Simulation summary

HSE06 run on Ti vacancy in a stack of amorphous HfO2 between TiN(001) electrodes with 5.2 more O per nm², outermost electrode layer at interface 1, site coordinated by 5 N + 1 O, 8.6×10¹³ cm⁻² (remark: one site in one model; includes another atom's leaving its site; only its sign was checked against measurements) finished: electron barrier shift (positive for an increase in effective work function) = -0.02 eV
r²SCAN run on F_N substitutional defect in the TiN(001)/m-ZrO2(010)/TiN(001) heterostructure with 5.5 O/nm² in excess, interface 1, electrode-side interfacial plane, coordination 5 Ti, 9.2×10^13 cm^-2 (remark: one site in one model; only its sign was checked against measurements) finished: electron barrier shift (positive for an increase in effective work function) = -0.04 eV
LAK run on O vacancy in a stack of monoclinic HfO2(001) sandwiched between TaC(001) electrodes, 2.1 Å from the terminating plane of the electrode at interface 1, local bonding 2 Hf + 1 Ta, density per area 7.5×10¹³ cm⁻² (remark: one site in one model; includes another atom's leaving its site; only its sign was checked against measurements) finished: electron barrier shift (positive for an increase in effective work function) = -0.01 eV
LAK run on N vacancy in a stack of orthorhombic Hf0.5Zr0.5O2 between TiN(111) electrodes with 5.6 more O per nm², within the electrode, d = 1.1 Å from interface 1, site with 6 Ti bonds, 6.3×10¹³ cm^-2 (remark: one site in one model; the oxide holds a little charge at the Fermi level; only its sign was checked against measurements) finished: electron barrier shift (positive for an increase in effective work function) = 0.02 eV
GGA-PBEsol run on Ti vacancy in a stack of monoclinic HfO2(001) between Ti3AlC(001) electrodes, 4.1 Å inside the electrode from interface 1, at a site bonded to 4 Al + 2 C, 7.5×10¹³ per cm² (remark: one site in one model; the oxide holds a little charge at the Fermi level; only its sign was checked against measurements) finished: electron barrier shift (positive for an increase in effective work function) = 0.01 eV
LAK run on O on N's site in a stack of amorphous HfO2 between TaN(001) electrodes with 4.8 more O per nm², 4.4 Å inside the electrode from interface 1, at a site bonded to 6 Ta, 8.0×10¹³ per cm² (remark: one site in one model; only its sign was checked against measurements) finished: electron barrier shift (positive for an increase in effective work function) = 0.00 eV
HSE06 run on orthorhombic Hf0.5Zr0.5O2 MIM capacitor with (001)-oriented W electrodes and one O replaced by F, 2.2 Å from the terminating plane of the electrode at interface 2, local bonding 1 W + 2 Zr, density per area 7.5×10¹³ cm⁻² (remark: one site in one model; includes a wider rearrangement of the stack; only its sign was checked against measurements) finished: electron barrier shift (positive for an increase in effective work function) = 0.01 eV
r²SCAN run on substitutional Al on the Mo site in the Mo(110)/amorphous Al2O3/Mo(110) stack with 6.2 extra O atoms per nm², 1.0 Å from the terminating plane of the electrode at interface 1, local bonding 6 Mo + 3 O, density per area 8.9×10¹³ cm⁻² (remark: one site in one model; only its sign was checked against measurements) finished: electron barrier shift (positive for an increase in effective work function) = -0.05 eV
HSE06 run on La on Hf's site in a stack of amorphous HfO2 and amorphous SiO2 between TiN(001) electrodes with 1.7 more O per nm², 2.9 Å from the electrode's outer plane at interface 1 (with the amorphous HfO2), at a site bonded to 1 N + 6 O, 8.6×10¹³ per cm² (remark: one site in one model; includes a wider rearrangement of the stack; only its sign was checked against measurements) finished: electron barrier shift (positive for an increase in effective work function) = -0.09 eV
LAK run on Al on Ru's site in a stack of amorphous SiO2 between Ru(0001) electrodes with 1.1 more O per nm², in the electrode's outer plane at interface 1, at a site bonded to 1 O + 9 Ru, 10.5×10¹³ per cm² (remark: one site in one model; only its sign was checked against measurements) finished: electron barrier shift (positive for an increase in effective work function) = -0.07 eV